Computed values

According to rev-vdW-DF2, the band of the O-H stretch of weakly hydrogen-bonded OH bonded to Si (the lower in wavenumber of 2 such; 2 modes per cell) at the reacting site before the step O-H* + HfCl4 → O-HfCl3* + HCl on α-cristobalite SiO2(101) with 4.9 single silanols per nm² (1.6 nm² cell) has a mean length of the stretching bonds of 0.981 Å. According to r2SCAN+rVV10, the band of the Si-H stretch of SiH bonded to three Si (2 modes per cell) beside the reacting site before the step SiH2Cl2(g) → SiHCl2* + H* (at two neighbouring top atoms (bare Si and bare Si)) on (111)-oriented silicon with hydrogen surface termination outside the reaction site (simulation cell of 1.2 nm²) has a mean length of the stretching bonds of 1.495 Å and a Cartesian force constant between the bond's two atoms (along the bond) of 15.9 eV/Å².